Simulation summary

When AlP (F-43m) with 6.25% of the Al atoms replaced by C (1.5×10²¹ cm⁻³) (neutral dopants in a periodic supercell, undoped r2SCAN lattice parameters, without SOC) is calculated with LAK on r2SCAN geometries (remark: not checked against measurements), the C contribution to the conduction band minimum is 5.4 % and the exchange splitting of the conduction band minimum (minority minus majority spin) is 0.069 eV.